{"formula": "SnSi4C3Ge2", "sg": "R3m", "case": "at 6 GPa", "xc": "DFT-LDA", "(V − V_0)/V_0 [%]": -4.247}
{"formula": "Ni7AuIn4", "sg": "P-6m2", "case": "at 12 GPa", "xc": "DFT (PBEsol)", "(V − V_0)/V_0 [%]": -6.429}
{"formula": "IrCu5", "sg": "R-3m", "case": "at 3 GPa", "xc": "DFT (PBEsol)", "(V − V_0)/V_0 [%]": -1.761}
{"formula": "hexagonal CO₂", "sg": "P6₂22", "case": "pressurized to 12 GPa", "xc": "r2SCAN meta-GGA", "(V − V_0)/V_0 [%]": -4.154}
{"formula": "tetragonal LaInSb (lanthanum indium antimonide)", "sg": "I4₁md", "case": "pressurized to 1 GPa", "xc": "DFT (PBE)", "(V − V_0)/V_0 [%]": -2.118}
{"formula": "trigonal Nb₂MgPbSr₂O₉", "sg": "P-3m1", "case": "pressurized to 5 GPa", "xc": "DFT (PBE)", "(V − V_0)/V_0 [%]": -3.342}
{"formula": "rhombohedral RbAsF₆", "sg": "R-3", "case": "pressurized to 12 GPa", "xc": "DFT (PBE)", "(V − V_0)/V_0 [%]": -29.94}
{"formula": "trigonal Ge₂Si₅C₅", "sg": "P3m1", "case": "pressurized to 1 GPa", "xc": "r2SCAN+rVV10", "(V − V_0)/V_0 [%]": -1.234}
{"formula": "trigonal Cs₂BaZrS₄ (cesium barium zirconium sulfide)", "sg": "P-3m1", "case": "pressurized to 1 GPa", "xc": "DFT (PBE)", "(V − V_0)/V_0 [%]": -3.655}
{"formula": "trigonal AlZr₃HfYN₂", "sg": "P3m1", "case": "pressurized to 5 GPa", "xc": "DFT (PBEsol)", "(V − V_0)/V_0 [%]": -3.805}
{"formula": "L10 FeNi", "case": "pressurized to 10 GPa", "xc": "DFT (PBEsol)", "(V − V_0)/V_0 [%]": -4.215}
{"formula": "tetragonal V₂O₅ (vanadium oxide)", "sg": "I4/mmm", "case": "pressurized to 2.5 GPa", "xc": "r2SCAN meta-GGA", "(V − V_0)/V_0 [%]": -1.718}
{"formula": "shandite-type Pb₂Rh₃Se₂", "case": "pressurized to 8 GPa", "xc": "DFT (PBEsol)", "(V − V_0)/V_0 [%]": -6.544}
{"formula": "GeSi3C3Sn", "sg": "P3m1", "case": "at 12 GPa", "xc": "r2SCAN meta-GGA", "(V − V_0)/V_0 [%]": -7.285}
{"formula": "tetragonal MgSn₂ZnO₄ (magnesium tin zinc oxide)", "sg": "P4/nmm", "case": "pressurized to 2 GPa", "xc": "PBE+D3(BJ)", "(V − V_0)/V_0 [%]": -4.508}
{"formula": "Re2AgGa", "sg": "P4/mmm", "case": "at 2 GPa", "xc": "r2SCAN meta-GGA", "(V − V_0)/V_0 [%]": -0.883}
{"formula": "tetragonal ordered InCl₀.₇₅Br₀.₂₅", "sg": "P4/mmm", "case": "pressurized to 1.5 GPa", "xc": "DFT (PBEsol)", "(V − V_0)/V_0 [%]": -4.429}
{"formula": "Cu2HfVO4", "sg": "P4/mmm", "case": "at 4 GPa", "xc": "DFT (PBEsol)", "(V − V_0)/V_0 [%]": -1.777}
{"formula": "rhombohedral LiVSe₂ (lithium vanadium selenide)", "sg": "R-3m", "case": "pressurized to 6 GPa", "xc": "DFT (PBEsol)", "(V − V_0)/V_0 [%]": -8.490}
{"formula": "trigonal Cs₄Au₆S₅ (cesium gold sulfide)", "sg": "P31m", "case": "pressurized to 2 GPa", "xc": "r2SCAN meta-GGA", "(V − V_0)/V_0 [%]": -10.47}
{"formula": "tetragonal CdAuSb (cadmium gold antimonide)", "sg": "P4/nmm", "case": "pressurized to 3 GPa", "xc": "DFT-LDA", "(V − V_0)/V_0 [%]": -3.626}
{"formula": "Ti3Mo3Al2C4", "sg": "P3m1", "case": "at 2.5 GPa", "xc": "r2SCAN meta-GGA", "(V − V_0)/V_0 [%]": -1.194}
{"formula": "GeSb2Se4", "sg": "I-4m2", "case": "at 2 GPa", "xc": "DFT (PBEsol)", "(V − V_0)/V_0 [%]": -3.180}
{"formula": "β-InSe", "sg": "P63/mmc", "case": "at 0.5 GPa", "xc": "PBE+D3(BJ)", "(V − V_0)/V_0 [%]": -1.718}
{"formula": "NbSiC2", "sg": "P63mc", "case": "at 4 GPa", "xc": "DFT (PBE)", "(V − V_0)/V_0 [%]": -2.015}
{"formula": "trigonal Cu₆SeS₅", "sg": "P3m1", "case": "pressurized to 4.5 GPa", "xc": "DFT (PBE)", "(V − V_0)/V_0 [%]": -5.275}
{"formula": "tetragonal Sr₂TiZrO₆ (strontium titanium zirconium oxide)", "sg": "P4/mmm", "case": "pressurized to 2 GPa", "xc": "DFT (PBEsol)", "(V − V_0)/V_0 [%]": -1.107}
{"formula": "trigonal HfWMo₂N₄ (hafnium tungsten molybdenum nitride)", "sg": "P3m1", "case": "pressurized to 10 GPa", "xc": "r2SCAN meta-GGA", "(V − V_0)/V_0 [%]": -2.736}
{"formula": "rhombohedral ZrNb₃N₄ (zirconium niobium nitride)", "sg": "R-3m", "case": "pressurized to 4 GPa", "xc": "DFT (PBE)", "(V − V_0)/V_0 [%]": -1.324}
{"formula": "trigonal PtSeTe", "sg": "P3m1", "case": "pressurized to 2 GPa", "xc": "PBE+D3(BJ)", "(V − V_0)/V_0 [%]": -2.494}
{"formula": "trigonal ScInAl₂N₄ (scandium indium aluminum nitride)", "sg": "P3m1", "case": "pressurized to 3 GPa", "xc": "DFT (PBEsol)", "(V − V_0)/V_0 [%]": -1.745}
{"formula": "tetragonal PbAl₂TiO₆ (lead aluminum titanium oxide)", "sg": "I-42m", "case": "pressurized to 10 GPa", "xc": "DFT (PBE)", "(V − V_0)/V_0 [%]": -5.516}